Computed values

Hf3ZrTe4SSe3 in Cm
functional: PBE+D3(BJ)
formation energy from the elements: -1.11 eV per atom

C54-titanium disilicide, (001) surface, 8.5 Å thin film
functional: AM05
N(E) within ~0.2 eV of E_F: 0.739 states/eV per atom

silver copper iodide (AgCuI2) in P21/m, No. 11, 2D form, 2-layer stack
functional: rSCAN
calculated lowest direct bandgap: 1.810 eV

HfO2 in Pca21, (100) surface, 10.4 Å film
functional: HSE06@PBE
VBM depth below vacuum: 8.33 eV

ordered Sn0.5Si0.5O2 in Cmmm, No. 65, (010) surface, 6.5 Å thin film
functional: r²SCAN
E_surf: 1.22 J/m²

cerium lanthanum telluride (CeLaTe6) in Amm2, No. 38
functional: PBE+D3(BJ)
remark: doubtful
N(E) within ~0.2 eV of E_F: 0.757 states/eV per atom
near-E_F spin polarization: 64.55 %

InGa5As5Sb in P3m1
functional: r²SCAN
a-axis length: 4.102 Å
lattice parameter c: 20.37 Å

hafnium zirconium titanium nitride (Hf3Zr2TiN6) in C2/m, No. 12, (100) surface, 14.2 Å thin film
functional: r²SCAN
remark: doubtful: it includes the strain energy of another functional's geometry
E_surf: 2.86 J/m²

lithium copper oxide (LiCuO) in I4/mmm, No. 139, (110) surface, 12.0 Å thin film
functional: RPBE
calculated band gap: 1.68 eV

lanthanum ruthenium boride (LaRu3B2) in P6/mmm, No. 191
functional: r²SCAN
incompressibility: 222 GPa

barium sulfide (Ba2S3) in I41md, No. 109
functional: PET-MAD-S 1.6+D3(BJ) (machine-learned potential)
volume per atom: 28.7 Å^3/atom

Ge3Sn2SiN8 in C2
functional: MACE-MPA-0 (machine-learned potential)
volume per atom: 12.6 Å^3/atom

PtPdGeSi in Pmn21, No. 31
functional: r²SCAN+rVV10
N(E) within ~0.2 eV of E_F: 0.243 states/eV per atom

InGaSSe in R3m, No. 160, 2D form, 2-layer stack
functional: optB86b-vdW
conduction band minimum below the vacuum level: 4.83 eV

WMo4 in C2/m, (100) surface, 12.9 Å film
functional: PBE
E_surf: 2.95 J/m²

CdZnSSe in Pmm2, No. 25, +0.75% (100) epitaxial strain, {100} in tetragonal indexing
functional: PBEsol
a-axis length: 3.969 Å
cell parameter along the b axis: 4.085 Å
lattice parameter c: 5.830 Å

α-disodium disulfide in P-62m, No. 189, (10-10) surface, 17.5 Å thin film
functional: PBE+D3(BJ)
VBM depth below vacuum: 3.72 eV

zinc-blende cadmium(II) selenide, point defect Cu_Cd, substitution level 1/16
functional: PBEsol
remark: doubtful
total spin moment per cell: 0.245 Bohr magnetons
largest single-site spin moment (m_max): 0.067 Bohr magnetons

ordered InAs0.25Sb0.75 in P-43m, No. 215
functional: PBEsol
a-axis length: 6.414 Å
ρ: 5.660 g/cm^3
⟨d_NN⟩: 2.730 Å
mean nearest-neighbour (NN) distance of indium for a coordination number of 4: 2.779 Å

ordered Ta0.5Nb0.5N in P-6, No. 174
functional: AM05
N(E) within ~0.4 eV of E_F: 0.125 states/eV per atom

gallium scandium aluminum nitride (GaSc2Al3N6) in Amm2, No. 38, point defect Si_N (site 4 of 6), substitution level 1/12
functional: PBE
remark: doubtful: it includes the strain energy of another functional's geometry
substitutional energy: 6.62 eV

Mg-Pb compound Mg5Pb in P-62m, No. 189, (10-10) surface, 4.8 Å thin film
functional: EAM (force field)
E_surf: 0.46 J/m²

In-Bi compound In2Bi in P-6m2, No. 187, (11-20) surface, 8.1 Å thin film
functional: LDA
remark: doubtful: it includes the strain energy of another functional's geometry
E_surf: 0.45 J/m²

barium cadmium phosphide (BaCd2P2) in P-3m1, No. 164, point defect S_P, substitution level 1/12
functional: r²SCAN
a-axis length: 4.441 Å
lattice parameter c: 7.577 Å
avg. dopant–NN distance (4 neighbors): 2.823 Å
relative change in volume per atom: 0.533 %